crystal & symmetry & system & method & remark & formation energy [eV] \\
\hline
Cd$_{2}$SSe & R-3m, No. 166 & neutral H$_\text{i}$ center, 28-atom simulation cell, with respect to the elemental phases & DFT-PBEsol & - & 0.46 \\
B2 ruthenium monosilicide & - & neutral V$_\text{Si}$ center, Si-rich limit, 32-atom supercell & DFT-PBEsol & - & 1.61 \\
B$_{6}$N$_{5}$P & R3, No. 146 & neutral B$_\text{P}$ center, 48-atom simulation cell, with respect to the elemental phases & DFT-PBEsol & - & 2.11 \\
Ta$_{2}$BP & R-3m, No. 166 & neutral C$_\text{i}$ center, 28-atom simulation cell, with respect to the elemental phases & AM05 & doubtful: it includes the strain energy of another functional's geometry & 2.69 \\